Simulation summary

When an O atom (bonded to 3 In and 1 Zn at 1.90 to 2.21 Å) in amorphous indium-zinc oxide (1:2 In:Zn) (pristine structure from quench run 5) is calculated with LAK on r²SCAN geometries (remark: such values missed their lab check; a learned potential made the glass), the ¹⁷O quadrupole coupling constant (C_Q) is -2.31 MHz.
We ran HSE06 on r²SCAN geometries on an O atom (bonded to 3 In and 1 Ga; to 2 In and 1 Ga without the defect; 2.63 Å from the defect) at an O vacancy holding one H (charge +1; as H on metal; the missing O was bonded to 1 In, 2 Ga and 1 Zn; nearest metals Ga at 1.8 Å, Zn at 2.2 Å, In at 2.4 Å, Ga at 3.1 Å and Zn at 3.5 Å) in amorphous 2:3:1 indium-gallium-zinc oxide (remark: such values missed their lab check; a learned potential made the glass; includes a lasting rearrangement of the glass) and found that its ¹⁷O quadrupole coupling constant (C_Q) is -4.28 MHz.
When an O atom (bonded to 1 In, 1 Ga and 1 Zn; 3.81 Å from the defect) at an O vacancy with one H 2.7 Å away (charge -1; as H on metal; the missing O was bonded to 1 In and 3 Zn; the metals nearest to the vacant site are In at 1.4 Å, Zn at 2.2 Å, Zn at 2.4 Å, Zn at 3.0 Å and In at 3.2 Å) in amorphous InGaZnO4 is calculated with HSE06 on r²SCAN geometries (remark: such values missed their lab check; a learned potential made the glass; metals trap two of the electrons, and in HSE06 such forms are almost never as stable as charge +1; includes a lasting rearrangement of the glass; the sign means little, as η is near 1), the ¹⁷O quadrupole coupling constant (C_Q) is 4.51 MHz.
When an O atom (bonded to 2 In and 1 Zn; to 2 In and 2 Zn without the defect; 3.93 Å from the defect) at an O vacancy holding one H (charge -1; as H on metal; the missing O was bonded to 1 In, 1 Ga and 2 Zn; nearest metals Zn at 1.6 Å, Zn at 1.8 Å, Ga at 2.2 Å, In at 2.3 Å and Zn at 2.6 Å) in amorphous 1:3:6 indium-gallium-zinc oxide is calculated with LAK on r²SCAN geometries (remark: such values missed their lab check; a learned potential made the glass; it may ionize in a larger cell; metals trap two of the electrons, and in HSE06 such forms are almost never as stable as charge +1), the ¹⁷O quadrupole coupling constant (C_Q) is 4.08 MHz.
We ran HSE06 on r²SCAN geometries on an O atom (bonded to 4 In; 3.65 Å from the defect) at an O vacancy (charge 0; the missing O was bonded to 3 In; nearest metals In at 1.5 Å, In at 1.9 Å, In at 2.7 Å, In at 2.8 Å and Zn at 2.9 Å) in amorphous indium-zinc oxide (5:1 In:Zn) (remark: such values missed their lab check; a learned potential made the glass) and found that its ¹⁷O quadrupole coupling constant (C_Q) is 2.40 MHz.
When an O atom (bonded to 1 In and 3 Zn; 2.79 Å from the defect) at interstitial H (charge -1; as H on metal; nearest metals Zn at 1.7 Å, Zn at 1.8 Å, Zn at 2.2 Å, Zn at 2.7 Å and Zn at 2.7 Å) in amorphous indium-zinc oxide (1:5 In:Zn) is calculated with r²SCAN (remark: such values missed their lab check; a learned potential made the glass; usually not the lowest form at this charge), the ¹⁷O quadrupole coupling constant (C_Q) is 1.31 MHz and the η (EFG) is 0.64.
When an O atom (bonded to 2 In and 2 Ga; 3.89 Å from the defect) at interstitial H (charge -1; as H on metal; nearest metals In at 1.9 Å, In at 2.0 Å, Ga at 3.2 Å, Ga at 3.2 Å and In at 3.5 Å) in amorphous In-Ga oxide (In:Ga = 1:2) is calculated with HSE06 on r²SCAN geometries (remark: such values missed their lab check; a learned potential made the glass; usually not the lowest form at this charge; includes a lasting rearrangement of the glass), the ¹⁷O quadrupole coupling constant (C_Q) is -3.00 MHz.
When an O atom (bonded to 2 In and 1 Ga; 2.31 Å from the defect) at interstitial H (charge -1; as a hydroxyl; nearest metals Ga at 2.6 Å, In at 2.7 Å, In at 2.9 Å, In at 2.9 Å and Ga at 2.9 Å) in amorphous In-Ga oxide (In:Ga = 1:1) is calculated with r²SCAN (remark: such values missed their lab check; a learned potential made the glass; metals trap two of the electrons, and in HSE06 such forms are almost never as stable as charge +1), the ¹⁷O quadrupole coupling constant (C_Q) is 5.85 MHz and the η (EFG) is 0.16.